Task: estimate the r²SCAN shifted to the HSE06 gap result for RbCuAlP2O8 [P21/c].
Answer: optical absorption edge at 1 μm⁻¹ (direct transitions only) 4.22 eV, calculated E_onset − Eg 0.06 eV, optical absorption edge at 10 μm⁻¹ (direct transitions only) 4.25 eV, direct absorption coefficient at 589 nm 0.00 per μm and ideal solar conversion efficiency of a 0.5 micron thick PV cell without phonon-assisted absorption 0.0 %